Computed values

amorphous InGaZnO4 containing an O_i defect, charge 0, as a peroxide ion, with O bonded to Ga at 1.84 Å, In at 2.18 Å, and O bonded to Zn at 1.98 Å, Zn at 2.02 Å | DFT (r2SCAN) (remark: a learned potential made the glass) | O–O bond distance 1.466 Å | highest harmonic wavenumber of the defect with the host atoms frozen 923 cm⁻¹ | average Bader charge of those O atoms -0.70 e
CH3C(CH2)NH2 adsorbed on Rh(111) | detailed balance with unit sticking on rev-vdW-DF2 (remark: this method missed its lab check on binding energies) | log₁₀ of the desorption rate coefficient in s⁻¹ at 200 °C -1.1 | log₁₀ of the desorption rate coefficient in s⁻¹ at 300 °C 2.2 | log₁₀ of the desorption rate coefficient in s⁻¹ at 400 °C 4.6
bare, unpassivated (-111) surface of the monoclinic polymorph of ZrO2, Cl atom (bonded to 2 Zr of the surface) of the adsorbed product of the step MoO2Cl2 → MoO2Cl* + Cl*, at a coverage of 0.75/nm² | r2SCAN ΔSCF on r2SCAN+rVV10 geometries (remark: not checked against measurements; the product may have lower forms) | chemical shift ΔE_b of the chlorine 2p3/2 binding energy relative to chlorine bonded to molybdenum in MoO2Cl2 vapour -3.32 eV | initial-state term of ΔE_B(Cl 2p3/2) relative to Cl attached to Mo in MoO2Cl2 gas -1.96 eV | Cl 2p3/2 final-state shift (screening part only) vs. Mo-bonded Cl in MoO2Cl2(g) -1.36 eV
polar o-ZrO2 co-doped on the cation sublattice with Al (3.12%) and Ta (3.12%), zero pressure, single Zr30AlTaO64 SQS realization, lowest switching path found with all atoms free to move independently, 32 f.u. | DFT (r2SCAN) (remark: not checked against measurements) | ferroelectric switching barrier 19.3 meV per formula unit
the reaction H2* + F* → HF* + H* on Ir(211) | rev-vdW-DF2 (remark: not checked against measurements) | energy of reaction with all species adsorbed separately -0.63 eV
Si36F8O68 model of FSG (SiOF) containing 7 atom % F, one NO molecule, permeation bottleneck of one glass cell, within a ring comprising 11 silicon and 11 oxygen atoms, nearest atom of the undisturbed matrix 2.02 Å from the centre, shortest contact 2.61 Å, O to F | PBE0-D3(BJ) on r2SCAN+rVV10 geometries (remark: not checked against measurements; the glass is a bond-switching model; the search can miss sites where the gas takes an electron or reacts) | gas permeation barrier, taken as the maximum insertion energy along the easiest path through the glass with respect to the free gas 0.48 eV | activation energy for diffusion, from the most stable site to the top of the easiest path through the glass 0.71 eV
Si-doped tetragonal HfO2 (P42/nmc) with 12.5% of the cation sites substituted, 0 GPa, Hf28Si4O64 quasirandom supercell, single configuration | r2SCAN+rVV10 (remark: the tetragonal cell is distorted, and is tetragonal only on average) | volume per cation 32.79 Å^3
Nb_Mo-V_Te defect pair in a free-standing 2H-MoTe2 monolayer | rev-vdW-DF2 (remark: such values missed their lab check) | trap level E_t − E_v (+1/0) -0.22 eV | trap depth E_c − E_t (+1/0) 1.33 eV | vacuum-referenced (+1/0) charge transition level -5.30 eV | trap level E_t − E_v (0/-1) 0.34 eV | trap depth E_c − E_t (0/-1) 0.77 eV | vacuum-referenced (0/-1) charge transition level -4.74 eV
Y–Sc co-doped polar o-phase Hf0.5Zr0.5O2 (Pca2_1) with Y on 3.12% and Sc on 3.12% of cation sites, compensated by vacancies on 1.56% of O sites, σ = 0, one Hf15Zr15YScO63 SQS supercell, coherent polarization reversal with polar/spacer layer exchange | r2SCAN+rVV10 (remark: this method missed its lab check; another path to the same state is lower; real films switch at far lower fields) | intrinsic coercive field from the maximum slope of the switching path, forward 17.9 MV/cm | backward intrinsic coercive field (maximum-slope estimate from the switching path) 13.4 MV/cm
gas-phase dissociative electron attachment e⁻ + B(NMe2) → B + NMe2⁻ | r2SCAN-D4//ωB97X-D3(BJ) (remark: not checked against measurements) | thermochemical threshold at 0 K 4.57 eV
Hf0.25Zr0.75O2 in the tetragonal P42/nmc structure with Y replacing 12.5% of the cations, charge-balanced by vacancies on 3.12% of the O sites, 0 GPa, Zr21Hf7Y4O62 quasirandom supercell, single configuration | r2SCAN+rVV10 (remark: the tetragonal cell is distorted, and is tetragonal only on average) | O effective coordination number 3.5 | average length of bonds to O 2.167 Å
monolayer MoS2 with 2.9 H per nm² adsorbed, reaction H(g) → H(surface), cell area 1.40 nm² | rev-vdW-DF2//r2SCAN+rVV10 (remark: not checked against measurements) | average reaction energy from zero to this coverage -0.97 eV
gaseous Br2, name: bromine | CCSD(T)//ωB97X-D3(BJ) (remark: not checked against measurements) | electron affinity (vertical) 1.27 eV | EA (adiabatic) 2.53 eV | vertical detachment energy of the anion 3.52 eV
reaction BC* → B* + C* on Si-terminated C54-TiSi2(111) | RPBE//rev-vdW-DF2 (remark: not checked against measurements; the surface itself rearranges) | energy of reaction with all species adsorbed separately 0.44 eV
polar Pca2₁ orthorhombic HfO2, (011)-oriented layer strained biaxially by 0%, whole-crystal polarization flip where former spacer layers turn polar and former polar layers turn into spacers | DFT-PBEsol (remark: the same calculation in r2SCAN+rVV10 missed its lab check; real films switch at far lower fields) | intrinsic coercive field from the maximum slope of the switching path, forward 18.6 MV/cm | backward intrinsic coercive field (maximum-slope estimate from the switching path) 18.5 MV/cm
gas-phase electron-impact dissociative ionization e + CH2Br → CH2⁺ + Br + 2e | r2SCAN-D4//ωB97X-D3(BJ) (remark: not checked against measurements) | thermochemical threshold at 0 K 14.00 eV
purple plague (AuAl2) | RPBE + Boltzmann transport with electron-phonon scattering (remark: the same calculation in r2SCAN missed its lab check) | phonon-limited electrical resistivity at 295 K 6.42 uOhm cm | carrier mean free path of the electrons at 295 K, as the ρλ product over the electron-phonon resistivity 16.1 nm
rocksalt MgO, (001)-oriented film under -2% biaxial strain, space group I4/mmm, pseudocubic setting with a ≤ b | DFT (LDA) (remark: the same calculation in PBEsol on the r2SCAN+rVV10 structure missed its lab check) | high-frequency dielectric constant along a 3.05 | b-axis optical permittivity 3.05 | cc component of the high-frequency dielectric tensor ε_∞ 3.13
bare Co(0001) surface, MoO2Cl2 adsorbed on a full inhibitor layer of acetic acid (bound by AcOH → C2H3O2* + ½ H2; 6.8 per nm²), supercell area of 1.47 nm² | transition-state theory on optB88-vdW//r2SCAN+rVV10 (remark: not checked against measurements; the adsorbed precursor is ionized, so this holds only at about one per cell; with estimated vibrations) | Arrhenius activation energy of molecular desorption at 400 °C 0.59 eV | base-10 logarithm of the rate constant for desorption of the intact molecule in s⁻¹ at 250 °C 10.7 | base-10 logarithm of the rate constant for desorption of the intact molecule in s⁻¹ at 400 °C 12.0 | base-10 logarithm of the rate constant for desorption of the intact molecule in s⁻¹ at 550 °C 12.8
bare, unpassivated NiSi(010) (space group No. 62, Pnma setting, b shortest), Cl atom (in Cl4Mo; bonded to Mo, and to Ni of the surface) of reacted MoCl5 (split into Cl4Mo (on Ni and Si) and Cl (on Si)), at a coverage of 0.89/nm² | RPBE ΔSCF on r2SCAN+rVV10 geometries (remark: its lab check passed, but had no case like this; the thin slab distorts; the surface is metastable, as it has a lower form; other products may be lower) | Cl 2p3/2 BE (vs. E_F, one-point calibration to experiment) 198.40 eV
gas-phase dissociative ionization e⁻ + ZrCpH2 → ZrCpH + H⁺ + 2 e⁻ | r2SCAN-D4//ωB97X-D3(BJ) (remark: not checked against measurements) | thermochemical threshold at 0 K 16.47 eV
In adatom on suspended single-layer 1H-MoS2 with a single Re_Mo substitution | RPBE on r2SCAN+rVV10 geometries (remark: not checked against measurements) | penetration barrier through the sheet from the landing site 6.26 eV
bare Ru(0001) surface, (cyclopentadienyl)tris(dimethylamido)hafnium adsorbed on a full inhibitor layer of bis(dimethylamino)dimethylsilane (bound by SiMe2(NMe2)2 → SiC6H17N2* + ½ H2; 1.9 per nm²), less one molecule per cell,, surface cell area 1.57 nm², p = 10 Pa | transition-state theory on optB88-vdW//r2SCAN+rVV10 (remark: not checked against measurements; with estimated vibrations) | log10 θ_eq of the intact molecule at 250 °C, neglecting reactions -3.8
Ca2MgPd2 (Immm), (011)-oriented single crystal, current direction [100], completely diffuse boundary scattering at the surfaces | r2SCAN + a Boltzmann size-effect model (remark: not checked against measurements; its bulk resistivity comes from a calculation that missed its lab check) | film resistivity ρ at t = 5 nm, T = 295 K 16.0 uOhm cm | film resistivity ρ at t = 10 nm, T = 295 K 11.2 uOhm cm | film resistivity ρ at t = 20 nm, T = 295 K 8.61 uOhm cm
the gas-phase protolysis BCl3 + HN(CH3)2 → BCl2N(CH3)2 + HCl | ωB97M-V//ωB97X-D3(BJ) | reaction enthalpy ΔH_r (298 K) -68.0 kJ/mol | Gibbs free energy change for the reaction at 100 °C and 1 bar -60.3 kJ/mol | Gibbs free energy change for the reaction at 200 °C and 1 bar -58.3 kJ/mol | Gibbs free energy change for the reaction at 300 °C and 1 bar -56.3 kJ/mol | Gibbs free energy change for the reaction at 400 °C and 1 bar -54.5 kJ/mol
β-Si3N4 (P63/m), As on N's site, charge -1, spin 1/2, on the N site with 3 Si at a mean 1.74 Å, about C1 symmetry, nucleus: N with 3 Si at 1.71 to 1.76 Å, 1.76 Å from the atom with the most spin | DD-PBE0 on HSE06 geometries (remark: this charge is never the stable one; the sign means little, as η is near 1) | e²Qq/h (¹⁴N) 1.38 MHz
Si2CN4 (Aea2), Na_i | DFT (r2SCAN) (remark: this charge state isn't settled) | distance between Na and its nearest neighbor N in the -1 charge state 2.33 Å
gas-phase formation of Al(C2H5)2(CH3) and Al(C2H5)(CH3)2 from Al(C2H5)3 and Al(CH3)3 via ligand exchange | PW6B95-D3(BJ)//ωB97X-D3(BJ) (remark: not checked against measurements) | reaction enthalpy ΔH_r (298 K) -0.3 kJ/mol
interstitial H near the interface of Al2O3 on Al0.25Ga0.75N(0001), 2.4 Å into the amorphous Al2O3 from interface 1, the Ga face, (0001), of Al0.25Ga0.75N against Al2O3, bonded to 1 O at charge +1, bonded to 3 Al at charge -1 | DFT (r2SCAN) (remark: one site in one model; a metastable level in HSE06; the same calculation in HSE06 missed its lab check) | Fermi level position above the Al0.25Ga0.75N VBM where the stable charge state changes between 0 and -1 0.90 eV
clean anatase TiO2(101), etch step CH3F(g) → CH3 (on 1 O) + F (on 1 Ti) (CH3F breaking its C-F bond), cell area 1.16 nm² | transition-state theory on HSE06-D3(BJ)//r2SCAN+rVV10 (remark: not checked against measurements) | log10 of the rate in s⁻¹ at which a free site reacts over the barrier with the gas at 1 Torr, 25 °C -19.3 | log10 of the rate in s⁻¹ at which a free site reacts over the barrier with the gas at 1 Torr, 250 °C -10.4 | log10 of the rate in s⁻¹ at which a free site reacts over the barrier with the gas at 1 Torr, 600 °C -5.4 | base-10 logarithm of the forward rate constant in s⁻¹ at 25 °C, with the adsorbed state as the initial state -17.7 | base-10 logarithm of the forward rate constant in s⁻¹ at 250 °C, with the adsorbed state as the initial state -5.0 | base-10 logarithm of the forward rate constant in s⁻¹ at 600 °C, with the adsorbed state as the initial state 1.7
amorphous 5:1:3 indium-gallium-zinc oxide, In atom (bonded to 6 O; 2.58 Å from the defect) at an O vacancy holding two H (charge +2; as one H on metal and a hydroxyl; the missing O was bonded to 3 In and 1 Zn; nearest metals In at 2.0 Å, In at 2.5 Å, In at 2.6 Å, Zn at 2.6 Å and In at 3.6 Å) | HSE06 on r2SCAN geometries (remark: such values missed their lab check, which had only other elements; a learned potential made the glass) | ¹¹⁵In quadrupole coupling C_Q (eQV_zz/h) -142 MHz
gaseous AsH2(SMe), name: (methanethiolato)arsine | ωB97M-V//ωB97X-D3(BJ) (remark: not checked against measurements) | first vertical ionization energy 9.01 eV | adiabatic ionization energy 8.61 eV | EA (adiabatic) 0.06 eV | vertical detachment energy of the anion 1.23 eV